Computed values

Q: What does DFT-r2SCAN give for monoclinic PbGe(AsO4)2 (C2/m, No. 12)?
A: The calculated density is 5.80 g/cm³, the E_hull (compound itself excluded from the hull) is 24 meV/atom and the energy of cohesion is 4.41 eV atom⁻¹.

Q: What does DFT-PBE give for hexagonal ScMg (P-6m2, No. 187)?
A: The calculated density is 2.39 g/cm³, the energy of cohesion is 2.73 eV atom⁻¹ and the total density of states (TDOS) at EF is 1.83 per eV per atom.

Q: What does DFT-r2SCAN give for orthorhombic SrCuVS3 (Cmcm, No. 63)?
A: The calculated density is 4.38 g/cm³, the E_hull (compound itself excluded from the hull) is 56 meV/atom and the energy of cohesion is 4.59 eV atom⁻¹.

Task: estimate the DFT-r2SCAN result for tetragonal Mn2OTe (P4/mmm, No. 123).
Answer: calculated density 5.91 g/cm³ and energy of cohesion 4.03 eV atom⁻¹

Task: estimate the DFT-r2SCAN result for hexagonal La4NiPtSb4 (P-6m2, No. 187).
Answer: calculated density 7.47 g/cm³, E_hull (compound itself excluded from the hull) 33 meV/atom, energy of cohesion 4.91 eV atom⁻¹ and total density of states (TDOS) at EF 0.12 per eV per atom

Q: What does r2SCAN+U give for tetragonal BaLaFeO4 (I4mm, No. 107)?
A: The calculated density is 6.50 g/cm³.

Q: What does DFT-r2SCAN give for Zr3Ir (Pm-3n)?
A: The calculated density is 9.80 g/cm³, the E_hull (compound itself excluded from the hull) is 106 meV/atom, the energy of cohesion is 6.52 eV atom⁻¹ and the total density of states (TDOS) at EF is 1.20 per eV per atom.

Task: estimate the DFT-r2SCAN result for tetragonal Ti3W15In2 (P4/mmm, No. 123).
Answer: calculated density 15.77 g/cm³, E_hull (compound itself excluded from the hull) 8 meV/atom, energy of cohesion 6.97 eV atom⁻¹ and total density of states (TDOS) at EF 0.46 per eV per atom

Task: estimate the r2SCAN+D4 result for SbCl4F (I-4).
Answer: calculated density 2.88 g/cm³ and E_hull (compound itself excluded from the hull) -1 meV/atom

Q: What does DFT-PBE give for tetragonal LaNiP (I41md, No. 109)?
A: The calculated density is 6.59 g/cm³, the E_hull (compound itself excluded from the hull) is 8 meV/atom, the energy of cohesion is 5.34 eV atom⁻¹ and the total density of states (TDOS) at EF is 0.57 per eV per atom.

Q: What does DFT-PBE give for orthorhombic CaC2O5 (Fdd2, No. 43)?
A: The calculated density is 2.52 g/cm³, the E_hull (compound itself excluded from the hull) is 109 meV/atom and the energy of cohesion is 5.98 eV atom⁻¹.

Task: estimate the r2SCAN+rVV10 result for orthorhombic KRu4P4 (Cmmm, No. 65).
Answer: calculated density 4.86 g/cm³, energy of cohesion 5.16 eV atom⁻¹ and total density of states (TDOS) at EF 0.425 per eV per atom

Q: What does DFT-r2SCAN give for tetragonal ordered Sr0.5Ca0.5Rh2As2 (P4/mmm, No. 123)?
A: The calculated density is 7.26 g/cm³, the E_hull (compound itself excluded from the hull) is 13 meV/atom, the energy of cohesion is 4.58 eV atom⁻¹ and the total density of states (TDOS) at EF is 0.64 per eV per atom.

Q: What does DFT-r2SCAN give for orthorhombic Sm3Tl5 (Cmcm, No. 63)?
A: The calculated density is 11.05 g/cm³, the E_hull (compound itself excluded from the hull) is -28 meV/atom and the total density of states (TDOS) at EF is 0.46 per eV per atom.

Q: What does DFT-r2SCAN give for orthorhombic LiCuVO4 (Imma, No. 74)?
A: The calculated density is 4.34 g/cm³, the E_hull (compound itself excluded from the hull) is 3 meV/atom and the energy of cohesion is 5.10 eV atom⁻¹.

Task: estimate the r2SCAN+U result for triclinic Mn7V2O10 (P-1, No. 2).
Answer: calculated density 5.13 g/cm³ and E_hull (compound itself excluded from the hull) 59 meV/atom

Task: estimate the DFT-r2SCAN result for monoclinic Cs2CuBeF6 (P21/m, No. 11).
Answer: calculated density 3.74 g/cm³, E_hull (compound itself excluded from the hull) 67 meV/atom and energy of cohesion 4.24 eV atom⁻¹

Task: estimate the DFT-r2SCAN result for YPtZn2 (Cmcm).
Answer: calculated density 9.39 g/cm³, E_hull (compound itself excluded from the hull) 27 meV/atom, energy of cohesion 3.97 eV atom⁻¹ and total density of states (TDOS) at EF 0.47 per eV per atom

Experimentally, Li3As (P63/mmc) has a density of 2.42 g/cm³ (Na3As type).
Q: What does DFT-r2SCAN give for hexagonal Li3As (P63/mmc, No. 194)?
A: The calculated density is 2.49 g/cm³, the E_hull (compound itself excluded from the hull) is -115 meV/atom and the energy of cohesion is 2.72 eV atom⁻¹.

Task: estimate the DFT-r2SCAN result for tetragonal TaNbS (P4/nmm, No. 129).
Answer: calculated density 9.79 g/cm³, E_hull (compound itself excluded from the hull) 8 meV/atom, energy of cohesion 6.55 eV atom⁻¹ and total density of states (TDOS) at EF 0.64 per eV per atom

Q: What does DFT-PBE give for tetragonal Ti6BiSb (P-4m2, No. 115)?
A: The calculated density is 7.03 g/cm³, the E_hull (compound itself excluded from the hull) is 16 meV/atom, the energy of cohesion is 4.86 eV atom⁻¹ and the total density of states (TDOS) at EF is 1.91 per eV per atom.

Task: estimate the r2SCAN+D4 result for trigonal Rh2HfS6 (P-31m, No. 162).
Answer: calculated density 5.70 g/cm³, E_hull (compound itself excluded from the hull) 173 meV/atom and total density of states (TDOS) at EF 0.83 per eV per atom

Task: estimate the DFT-r2SCAN result for tetragonal PaBeGe (I41md, No. 109).
Answer: calculated density 9.68 g/cm³, E_hull (compound itself excluded from the hull) 48 meV/atom, energy of cohesion 5.11 eV atom⁻¹ and total density of states (TDOS) at EF 1.14 per eV per atom

Q: What does r2SCAN+U give for Co2O(PO4) (I41/amd)?
A: The calculated density is 4.38 g/cm³ and the total density of states (TDOS) at EF is 0.12 per eV per atom.